Simulation summary

r2SCAN+rVV10 with independent particles and HSE06's gap, at 1310 nm run on Y2SiIBr in P3m1, gap: HSE06, wavelength: 1310, thickness: 500 finished: refractive index at 1310 nm = 4.92, birefringence Δn at 1310 nm = 2.876